Q: What does optB88-vdW//r2SCAN+rVV10 give for the reaction Cl* + GeH4 → H* + GeH3Cl on Si(100)-(2×1), with one Cl on each dimer atom (1.18 nm² cell) (remark: r2SCAN+rVV10 missed its lab check on barriers)?
A: The activation barrier (from the adsorbed state) is 1.54 eV and the transition-state energy (relative to the separated reactants) is 1.35 eV.

Task: estimate the HSE06-D3(BJ)//r2SCAN+rVV10 with a CCSD(T) cluster correction result for the etch step (*O)3SiF + COF2(g) → (*O)2SiF2 + *OCOF (COF2 breaking the Si-O back bond) on α-cristobalite SiO2(101) with 4.9 single silanols per nm² (1.63 nm² cell) (remark: r2SCAN+rVV10 missed its lab check on barriers).
Answer: activation barrier (from the adsorbed state) 2.19 eV, transition-state energy (relative to the separated reactants) 1.77 eV and reverse barrier 1.71 eV